formula, symmetry, system, theory, remark, result, measured
MgCl2, -, "free-standing 2D crystal, under an in-plane biaxial strain of +1%", DFT (r2SCAN), -, calculated lowest direct band-gap energy E_dir 7.000 eV, -
CsPbInCl6, P312, -1.5% biaxial strain in the (0001) plane, hybrid DFT (HSE06), -, calculated lowest direct band-gap energy E_dir 4.774 eV; elastic strain energy 1.573 meV per atom; avg. in-plane stress (+ = tension) -0.410 GPa, -
WMo3Se8, P-6m2, -3% isotropic strain within the (0001) plane, HSE06+D3, -, calculated lowest direct band-gap energy E_dir 2.235 eV; hole conductivity effective mass (directional harmonic mean) 0.669 mₑ; elastic strain energy 29.81 meV per atom; avg. in-plane stress (+ = tension) -8.165 GPa, -
BaScAuSe3, P21/m, -, PBE0, -, calculated lowest direct band-gap energy E_dir 1.597 eV, -
C6H14N2, P21/c, "+2.25% biaxial strain in the (001) plane, other dimensions held", DD-PBE0, -, calculated lowest direct band-gap energy E_dir 7.959 eV, -
In2SnGeO7, Cm, -, hybrid DFT (HSE06), -, calculated lowest direct band-gap energy E_dir 3.582 eV, -
Al2Se3, Pna21, +1.6% [100] uniaxial strain, AK13, -, calculated lowest direct band-gap energy E_dir 1.999 eV, "unstrained Al2Se3 (defect wurtzite, P63mc): band gap 3.1 eV (300 K)"
TiSnPtSe6, P3m1, -, HSE06+D3(BJ), doubtful, calculated lowest direct band-gap energy E_dir 0.641 eV, -
LiLa2O3H, Immm, +3% [100]/[010] shear strain, hybrid DFT (HSE06), -, calculated lowest direct band-gap energy E_dir 4.008 eV; hole conductivity effective mass (directional harmonic mean) 0.893 mₑ; elastic strain energy 2.193 meV per atom; shear stress τ 1.915 GPa, -
GaP, R-3m, +4.5% [11-20]/[1-100] shear strain, GW (G0W0@PBE), -, calculated lowest direct band-gap energy E_dir 1.716 eV, "unstrained GaP (F-43m): smallest direct gap 2.78 eV (298 K, at zone centre)"
wurtzite LiBr, P63mc, at 4.5 GPa, GW (G0W0@PBE), -, calculated lowest direct band-gap energy E_dir 7.697 eV, LiBr (Fm-3m) at ambient pressure: band gap 7.9 eV
anti-Ruddlesden–Popper Ca4Bi2O, -, +1% [100] uniaxial strain, hybrid DFT (HSE06), -, calculated lowest direct band-gap energy E_dir 1.770 eV; hole conductivity effective mass (directional harmonic mean) 0.224 mₑ; elastic strain energy 0.632 meV per atom; applied uniaxial stress (σ > 0 for tension) 0.841 GPa, -